r²SCAN predicts that MoAs₂ [C2/m] has an elastic tensor component C44 of 103 GPa, an elastic tensor component C55 of 93.4 GPa, an elastic tensor component C66 of 90.9 GPa, an elastic tensor component C15 of -7.4 GPa, an elastic tensor component C25 of -2.3 GPa and an elastic tensor component C35 of 10.7 GPa.
r²SCAN predicts that Zr₂V₂C₃ [C2/m] has an elastic tensor component C11 of 353 GPa, an elastic tensor component C12 of 133 GPa, an elastic tensor component C13 of 134 GPa, an elastic tensor component C22 of 384 GPa, an elastic tensor component C23 of 119 GPa and an elastic tensor component C33 of 376 GPa.
r²SCAN predicts that CaPtInSn [C2/m] has an elastic tensor component C11 of 122 GPa, an elastic tensor component C12 of 46.5 GPa, an elastic tensor component C13 of 43.1 GPa, an elastic tensor component C22 of 135 GPa, an elastic tensor component C23 of 78.4 GPa and an elastic tensor component C33 of 106 GPa.
r²SCAN predicts that LaMg2Cu9 [P63/mmc] has an elastic tensor component C11 of 164 GPa, an elastic tensor component C12 of 75.6 GPa, an elastic tensor component C13 of 74.8 GPa, an elastic tensor component C33 of 175 GPa and an elastic tensor component C44 of 42.6 GPa.
r²SCAN predicts that V₁₂Fe₃Ni [Pmmm] has an elastic tensor component C11 of 370 GPa, an elastic tensor component C12 of 80.1 GPa, an elastic tensor component C13 of 82.3 GPa, an elastic tensor component C22 of 369 GPa, an elastic tensor component C23 of 80.0 GPa and an elastic tensor component C33 of 366 GPa.
r²SCAN predicts that Y₄Ni₃Pd [Pm] has an elastic tensor component C46 of 1.1 GPa.
r²SCAN gives Ti₃Fe₂Pd [P4/mmm] an elastic tensor component C11 of 218 GPa, an elastic tensor component C12 of 90.4 GPa, an elastic tensor component C13 of 104 GPa, an elastic tensor component C33 of 234 GPa, an elastic tensor component C44 of 57.5 GPa and an elastic tensor component C66 of 56.4 GPa.
r²SCAN gives CuPd₂PtO₆ [Cmmm] an elastic tensor component C11 of 292 GPa, an elastic tensor component C12 of 151 GPa, an elastic tensor component C13 of 139 GPa, an elastic tensor component C22 of 356 GPa, an elastic tensor component C23 of 154 GPa and an elastic tensor component C33 of 283 GPa.